Simulation summary

Task: estimate the r2SCAN meta-GGA result for a (100)-oriented surface of Cu₂BeBr₄ [I4̄2m] (8.4 Å film).
Answer: electron affinity 3.0 eV

Q: What does r²SCAN+rVV10 give for a two-dimensional (2D) nanosheet of HfAg₂Cl₆?
A: The electron affinity is 4.1 eV.

Q: What does optB88-vdW give for a sheet of WMo4S10 [Cm] (1 layer)?
A: The electron affinity is 4.3 eV.

Task: estimate the DFT (PBEsol) result for the (100) surface of In3Al2P4As [Imm2] (8.1 Å film).
Answer: electron affinity 4.2 eV

Task: estimate the HSE06 hybrid DFT result for a (010)-oriented surface of ordered Hg₀.₅Zn₀.₅S [Pna2₁] (15.9 Å film).
Answer: electron affinity 4.3 eV

Task: estimate the MS2 result for a two-dimensional (2D) nanosheet of SrS₂O₆ (strontium dithionate).
Answer: electron affinity 2.0 eV

Q: What does DFT (PBEsol) give for a (010)-oriented surface of orthorhombic bismuth vanadium tetraoxide (11.9 Å film)?
A: The electron affinity is 4.9 eV.

Q: What does DFT-LDA give for the (11-20) surface of NaRhS2 [P-3m1] (7.2 Å film)?
A: The electron affinity is 4.5 eV.

Q: What does WC give for a two-dimensional (2D) nanosheet of Mo₂WS₆?
A: The electron affinity is 4.2 eV.

Q: What does DFT-LDA give for the (11-20) surface of Ca4MgTe5 [R-3m] (4.4 Å film)?
A: The electron affinity is 3.0 eV.

Task: estimate the DFT (PBEsol) result for the (11-20) surface of CsNaHgF6 [P312] (11.8 Å film).
Answer: electron affinity 7.5 eV

Task: estimate the HSE06 hybrid DFT result for a (010)-oriented surface of Bi₅Sb₇ [Cm] (13.2 Å film) (remark: doubtful: the cells may differ in a second way, such as a distortion that only some of them made, so their differences needn't come from the stated change).
Answer: electron affinity 4.3 eV

Q: What does r2SCAN meta-GGA give for a (110)-oriented surface of SbPS₄ (antimony thiophosphate) [C222₁] (10.9 Å film) (remark: doubtful: the cells may differ in a second way, such as a distortion that only some of them made, so their differences needn't come from the stated change)?
A: The electron affinity is 4.1 eV.

Q: What does BEEF-vdW give for a sheet of Cu2ZrS3 [P21/m] (3 layers)?
A: The electron affinity is 4.9 eV.

Task: estimate the r2SCAN meta-GGA result for a two-dimensional (2D) nanosheet of CaOBr.
Answer: electron affinity 4.4 eV

Task: estimate the r²SCAN+D3(BJ) result for a (001)-oriented surface of UNa₄O₅ [I4/m] (9.2 Å film).
Answer: electron affinity 1.9 eV

Task: estimate the HSE06 hybrid DFT result for a (110)-oriented surface of RbCl₂F [P4/mmm] (8.4 Å film).
Answer: electron affinity 3.0 eV

Task: estimate the DFT (PBEsol) result for the (101) surface of Sr2Sb2Te [I4/mmm] (4.2 Å film).
Answer: electron affinity 2.9 eV

Task: estimate the HSE06 hybrid DFT result for a (001)-oriented surface of BaH₄O₂Br₂ [C2/c] (3.8 Å film).
Answer: electron affinity 1.7 eV

Task: estimate the vdW-DF2 result for a (101̄0)-oriented surface of MgBa₂F₆ [P3̄m1] (5.0 Å film) (remark: doubtful: the result may have an error that comes from the set-up or the analysis).
Answer: electron affinity 1.7 eV

Q: What does DFT (PBEsol) give for a (100)-oriented surface of ZnLiFrPo₂ [I4̄m2] (6.8 Å film)?
A: The electron affinity is 3.1 eV.

Q: What does DFT (PBEsol) give for a (110)-oriented surface of SnPb₅S₆ [P2/m] (10.8 Å film)?
A: The electron affinity is 4.1 eV.

Q: What does DFT (PBEsol) give for the (100) surface of MgCu2GeSe4 [I-42m] (8.6 Å film)?
A: The electron affinity is 4.6 eV.

Task: estimate the r2SCAN meta-GGA result for a (110)-oriented surface of PbO₂ (plumbic oxide) [I4/m] (15.9 Å film).
Answer: electron affinity 7.1 eV